{"formula": "diamond cubic Si", "sg": "Fd-3m", "case": "Ge on Si's site next to interstitial Cl, charge +1, atom: Cl with 2 Si at 2.14 Å, part of the defect", "xc": "HSE06 ΔSCF on r2SCAN geometries", "remark": "such values missed their lab check, which had only other elements; one k-point can split like atoms by about 0.3 eV", "ΔEB(Cl 2p) relative to Cl_i (q = +1) [eV]": -0.01}
{"formula": "InGaZnO4 in a low-density amorphous state at 5.24 g/cm³", "case": "hydroxyl's O at interstitial H (charge +1)", "xc": "HSE06 ΔSCF on r2SCAN geometries", "remark": "a learned potential made the glass; some sites aren't minima in HSE06; some sites include a lasting rearrangement of the glass", "1-standard-deviation spread of the O 1s XPS chemical shift over 31 sites [eV]": 0.47}
{"formula": "amorphous In-Zn oxide (In:Zn = 1:3)", "case": "Zn atom (bonded to 4 O; to 5 O without the defect; 2.70 Å from the defect) at an O vacancy holding two H (charge +2; as one H on metal and a hydroxyl; the missing O was bonded to 1 In and 3 Zn; nearest metals Zn at 1.9 Å, Zn at 1.9 Å, In at 2.4 Å, Zn at 2.5 Å and Zn at 3.0 Å)", "xc": "r2SCAN meta-GGA", "remark": "such values missed their lab check; a learned potential made the glass", "⁶⁷Zn NMR quadrupolar coupling parameter C_Q [MHz]": 20.5, "quadrupolar asymmetry": 0.39}
{"formula": "bare W(100)", "case": "one impact of a neutral 8 eV He atom, incident along the normal, on a line that passes 1.87 Å from W at the top and 1.94 Å from W at the top, slab at 0 K, depths below the host's highest atom, negative above it", "xc": "r2SCAN molecular dynamics", "remark": "one trajectory, not a mean", "kinetic energy carried by the projectile 0.7 fs into the trajectory [eV]": 7.91, "kinetic energy carried by the projectile 4 fs into the trajectory [eV]": 7.70, "kinetic energy carried by the projectile 7.4 fs into the trajectory [eV]": 7.18, "kinetic energy carried by the projectile 11 fs into the trajectory [eV]": 6.07, "kinetic energy carried by the projectile 15.1 fs into the trajectory [eV]": 4.16, "kinetic energy carried by the projectile 21.1 fs into the trajectory [eV]": 0.32}
{"formula": "hydrogenated amorphous silicon carbonitride (SiCN:H) with 39% H (modelled as Si36N22C28H54)", "case": "reaction Si-CH3 + HBr → Si-Br + CH4 of one molecule with one Si-CH3 bond, at the bond with the lowest transition state found", "xc": "PBE0-D3(BJ) on r2SCAN+rVV10 geometries", "remark": "barely checked against measurements; the glass is a bond-switching model; probably about 0.2 eV too low, to judge by coupled cluster on molecules; a higher saddle may lie on the way", "activation energy Ea from the lowest-energy pre-reaction state at the bond [eV]": 0.77}
{"formula": "amorphous Al2O3 surface with an OH density of 7.2 nm⁻²", "case": "Mo(CO)6 adsorbed on a full inhibitor layer of methanesulfonic acid (bound by MeSO3H + OH* → CH3SO3* + H2O; 3.6 per nm²), less one molecule per cell,, 1.11 nm² surface unit cell", "xc": "transition-state theory on HSE06-D3(BJ)//r2SCAN+rVV10", "remark": "not checked against measurements; one patch of a glass that a learned potential made; the slab has a lower form; with estimated vibrations", "Arrhenius activation energy Ea,des for desorption of the intact molecule, T = 250 °C [eV]": 0.65, "150 °C rate constant for desorption as the intact molecule, as log10(k/s⁻¹)": 8.7, "250 °C rate constant for desorption as the intact molecule, as log10(k/s⁻¹)": 10.2, "350 °C rate constant for desorption as the intact molecule, as log10(k/s⁻¹)": 11.2}
{"formula": "first intermediate formed when HF2⁻ cleaves the Si-N bond of Si(NH2)2F-NHSiH3 (a silicon nitride model cluster) in water", "case": "6 further explicit waters, etchant at 1 mol/L, associative path; at this point: adduct", "xc": "B3LYP-D4/C-PCM", "Si-N bond distance (bond to the leaving group) [Å]": 1.724}
{"formula": "Al_Hf–V_O complex at the 180° (010) domain wall in orthorhombic Pca2_1 HfO2", "case": "wall without tetragonal-mode reversal or polar-layer shift, moving with O kept inside its metal tetrahedron, one q = +1 complex per 53 Å² of wall, located at (0, 0, 0) and (-0.25, -0.25, 0.25) in the non-polar parent cell, 3-fold O site", "xc": "r2SCAN on r2SCAN+rVV10 geometries", "remark": "not checked against measurements", "DW migration barrier, defect-free, same wall area [eV]": 0.282}
{"formula": "the reaction TiCpNCl2* + H* → TiCpNCl* + HCl* on N/Ti-terminated TiN(100)", "xc": "RPBE//rev-vdW-DF2", "remark": "a lower minimum lies just before the saddle; probably too high; only an estimate, as no saddle converged; a reactant or product has no intact minimum", "transition-state energy relative to the separately adsorbed reactants [eV]": 1.86}
{"formula": "charge-compensated Y/Ti co-doped polar orthorhombic ZrO2 (Pca2_1) with Y on 12.5% and Ti on 6.25% of cation sites and vacancies on 3.12% of O sites", "case": "mechanically free, single Zr26Y4Ti2O62 SQS, monodomain, long axis as 1, polarization as 3, sign of P taken from the fluorite reference", "xc": "DFT-LDA", "remark": "not checked against measurements; the polar phase is strongly distorted", "piezoelectric charge constant d33 [pm/V]": -1.3, "piezoelectric charge constant d31 [pm/V]": 1.6, "piezoelectric charge constant d32 [pm/V]": -1.4, "piezoelectric charge constant d15 [pm/V]": 2.0, "piezoelectric charge constant d24 [pm/V]": 13.2, "effective piezoelectric coefficient d33,f of a clamped film along c [pm/V]": -1.38}
{"formula": "B-substituted wurtzite Al0.67Sc0.33N (16.7% cation-site substitution)", "case": "(0001) film, εxx = εyy = +1%, single SQS cell (Al24Sc16B8N48)", "xc": "HSE06 on r2SCAN+rVV10 geometries", "remark": "this method missed its lab check", "computed band gap (counting any defect levels) [eV]": 3.20}
{"formula": "nitrogen incorporated in place of oxygen in an amorphous oxide of In, Ga and Zn in the atomic ratio 3:1:1", "case": "on O site, pre-defect bond distances 1.87 Å to Ga and 2.18/2.25/2.30 Å to In", "xc": "HSE06 (relaxed in HSE06)", "remark": "a learned potential made the glass; not checked against measurements, and a related check on crystals missed; one site in one model", "effective Hubbard correlation energy U of the defect [eV]": -0.14}